rev-vdW-DF2 run on Al(CH3)3 on Al/Sc-terminated Al3Sc(111) with 4.3 preadsorbed N(CH3)2 per nm², 1.16 nm² surface supercell (remark: the surface itself rearranges) finished: d_min(C–Sc), adsorbate C to surface Sc = 2.70 Å, d_min(H–Sc), adsorbate H to surface Sc = 2.29 Å, max. Al-C bond length (adsorbate) = 2.01 Å